First-principles data

amorphous GaZnO_x (Ga/Zn = 1/2), Zn atom (bonded to 4 O; 3.91 Å from the defect) (the lower in coupling of 2 such) at an O vacancy (charge +2; the missing O was bonded to 1 Ga and 3 Zn; nearest metals Ga at 2.1 Å, Zn at 2.3 Å, Zn at 2.4 Å, Zn at 2.5 Å and Zn at 3.2 Å) / LAK on r2SCAN geometries (remark: such values missed their lab check; a learned potential made the glass) / C_Q (e²qQ/h) of ⁶⁷Zn -9.3 MHz
a-In–Ga–Zn–O with cation ratio In:Ga:Zn = 2:1:2, Zn atom (with a share of the trapped electrons; neighbours O at 1.91 and 1.97 Å; nearest metal Ga at 2.49 Å; 1.5 Å from the defect) at an O vacancy (charge 0; the missing O was bonded to 2 In, 1 Ga and 1 Zn; nearest metals Zn at 1.5 Å, Ga at 1.6 Å, In at 2.7 Å, In at 2.7 Å and Zn at 3.2 Å) / HSE06 on r2SCAN geometries (remark: such values missed their lab check; a learned potential made the glass) / C_Q (e²qQ/h) of ⁶⁷Zn 44.3 MHz / quadrupolar asymmetry 0.55
a-In–Ga–Zn–O with cation ratio In:Ga:Zn = 1:4:1, Zn atom (bonded to 4 O at 1.88 to 2.09 Å), defect-free, quenched sample 4 / LAK on r2SCAN geometries (remark: such values missed their lab check; a learned potential made the glass) / C_Q (e²qQ/h) of ⁶⁷Zn -25.0 MHz
amorphous GaZnO_x (Ga/Zn = 1/1), Zn atom (bonded to 4 O at 1.92 to 2.02 Å) (the higher in coupling of 2 such), defect-free, quenched sample 4 / LAK on r2SCAN geometries (remark: such values missed their lab check; a learned potential made the glass; the sign means little, as η is near 1) / C_Q (e²qQ/h) of ⁶⁷Zn 14.8 MHz
amorphous InZnO_x (In/Zn = 5/1), Zn atom (bonded to 4 O; 2.75 Å from the defect) at an O vacancy holding one H (charge -1; as H on metal; the missing O was bonded to 3 In; nearest metals In at 1.7 Å, In at 2.0 Å, In at 2.3 Å, In at 2.9 Å and Zn at 3.4 Å) / r2SCAN (remark: such values missed their lab check; a learned potential made the glass; the structure isn't a minimum in HSE06; it may ionize in a larger cell; metals trap two of the electrons, and in HSE06 such forms are almost never as stable as charge +1) / C_Q (e²qQ/h) of ⁶⁷Zn -18.1 MHz / quadrupolar asymmetry 0.79
amorphous GaZnO_x (Ga/Zn = 1/5), Zn atom (bonded to 4 O; 3.30 Å from the defect) (the higher in coupling of 2 such) at an O vacancy holding one H (charge -1; as H on metal; the missing O was bonded to 1 Ga and 3 Zn; nearest metals Ga at 1.6 Å, Zn at 1.7 Å, Zn at 2.1 Å, Zn at 2.2 Å and Zn at 3.0 Å) / LAK on r2SCAN geometries (remark: such values missed their lab check; a learned potential made the glass; it may ionize in a larger cell; metals trap two of the electrons, and in HSE06 such forms are almost never as stable as charge +1; the sign means little, as η is near 1) / C_Q (e²qQ/h) of ⁶⁷Zn 12.3 MHz
amorphous InZnO_x (In/Zn = 2/1), Zn atom (bonded to 4 O at 1.92 to 2.04 Å), defect-free, quenched sample 7 / r2SCAN with semicore states (remark: such values missed their lab check; a learned potential made the glass) / C_Q (e²qQ/h) of ⁶⁷Zn 18.1 MHz
a-In–Ga–Zn–O with cation ratio In:Ga:Zn = 2:3:1, Zn atom (bonded to 5 O; to 4 O without the defect; 2.44 Å from the defect) at interstitial H (charge -1; as a hydroxyl; nearest metals Zn at 2.4 Å, Ga at 2.6 Å, In at 2.7 Å, In at 2.8 Å and Ga at 3.0 Å) / r2SCAN (remark: such values missed their lab check; a learned potential made the glass; it may ionize in a larger cell; metals trap two of the electrons, and in HSE06 such forms are almost never as stable as charge +1) / C_Q (e²qQ/h) of ⁶⁷Zn -26.8 MHz / quadrupolar asymmetry 0.86
a-In–Ga–Zn–O with cation ratio In:Ga:Zn = 5:1:6, Zn atom (bonded to 5 O; 3.76 Å from the defect) at an O vacancy holding one H (charge +1; as H on metal; the missing O was bonded to 3 In; nearest metals In at 2.1 Å, In at 2.3 Å, In at 2.5 Å, Zn at 3.4 Å and In at 3.5 Å) / HSE06 on r2SCAN geometries (remark: such values missed their lab check; a learned potential made the glass) / C_Q (e²qQ/h) of ⁶⁷Zn 15.8 MHz
amorphous GaZnO_x (Ga/Zn = 2/1), Zn atom (bonded to 4 O at 1.90 to 2.06 Å), defect-free, quenched sample 8 / LAK on r2SCAN geometries (remark: such values missed their lab check; a learned potential made the glass; the sign means little, as η is near 1) / C_Q (e²qQ/h) of ⁶⁷Zn -14.4 MHz
amorphous In-Ga-Zn oxide (In:Ga:Zn = 5:1:3), Zn atom (bonded to 5 O; to 4 O without the defect; 2.56 Å from the defect) at interstitial H (charge -1; as a hydroxyl; nearest metals Zn at 2.6 Å, Zn at 2.6 Å, In at 2.6 Å, In at 2.6 Å and Ga at 2.7 Å) / HSE06 on r2SCAN geometries (remark: such values missed their lab check; a learned potential made the glass; metals trap two of the electrons, and in HSE06 such forms are almost never as stable as charge +1; includes a lasting rearrangement of the glass) / C_Q (e²qQ/h) of ⁶⁷Zn 12.0 MHz
amorphous InZnO_x (In/Zn = 1/5), Zn atom (bonded to 4 O; 3.18 Å from the defect) at interstitial H (charge +1; as a hydroxyl; nearest metals Zn at 2.3 Å, Zn at 2.4 Å, Zn at 2.6 Å, Zn at 2.7 Å and Zn at 2.8 Å) / r2SCAN (remark: such values missed their lab check; a learned potential made the glass; includes a lasting rearrangement of the glass; the sign means little, as η is near 1) / C_Q (e²qQ/h) of ⁶⁷Zn 15.2 MHz / quadrupolar asymmetry 0.97
amorphous GaZnO_x (Ga/Zn = 5/1), Zn atom (bonded to 4 O; 3.45 Å from the defect) at an O vacancy (charge 0; the missing O was bonded to 2 Ga and 1 Zn; nearest metals Ga at 1.3 Å, Zn at 1.8 Å, Ga at 2.4 Å, Ga at 2.9 Å and Zn at 3.5 Å) / HSE06 on r2SCAN geometries (remark: such values missed their lab check; a learned potential made the glass) / C_Q (e²qQ/h) of ⁶⁷Zn 10.3 MHz
amorphous InZnO_x (In/Zn = 1/2), Zn atom (bonded to 4 O; 2.93 Å from the defect) at interstitial H (charge -1; as H on metal; nearest metals Zn at 1.7 Å, In at 2.0 Å, Zn at 2.7 Å, In at 2.8 Å and Zn at 2.9 Å) / HSE06 on r2SCAN geometries (remark: such values missed their lab check; a learned potential made the glass; usually not the lowest form at this charge; includes a lasting rearrangement of the glass) / C_Q (e²qQ/h) of ⁶⁷Zn -22.0 MHz
amorphous InZnO_x (In/Zn = 1/3), Zn atom (with a share of the trapped electrons; neighbours O at 1.88, 1.97 and 2.13 Å; nearest metal In at 2.50 Å; 1.91 Å from the defect) at an O vacancy with one H 3.4 Å away (charge -1; as H on metal; the missing O was bonded to 4 Zn; the metals nearest to the vacant site are In at 1.8 Å, Zn at 1.9 Å, Zn at 1.9 Å, Zn at 2.7 Å and Zn at 3.1 Å) / LAK on r2SCAN geometries (remark: such values missed their lab check; a learned potential made the glass; it may ionize in a larger cell; metals trap two of the electrons, and in HSE06 such forms are almost never as stable as charge +1) / C_Q (e²qQ/h) of ⁶⁷Zn 25.8 MHz / quadrupolar asymmetry 0.79
a-In–Ga–Zn–O with cation ratio In:Ga:Zn = 1:1:4, Zn atom (bonded to 4 O at 1.99 to 2.08 Å), defect-free, quenched sample 6 / LAK on r2SCAN geometries (remark: such values missed their lab check; a learned potential made the glass) / C_Q (e²qQ/h) of ⁶⁷Zn 11.0 MHz
a-In–Ga–Zn–O with cation ratio In:Ga:Zn = 2:1:3, Zn atom (bonded to 5 O; to 4 O without the defect; 3.44 Å from the defect) at interstitial H (charge -1; as H on metal; nearest metals Ga at 1.6 Å, In at 1.9 Å, Zn at 2.7 Å, Zn at 3.0 Å and Ga at 3.2 Å) / r2SCAN (remark: such values missed their lab check; a learned potential made the glass; usually not the lowest form at this charge) / C_Q (e²qQ/h) of ⁶⁷Zn 13.5 MHz / quadrupolar asymmetry 0.78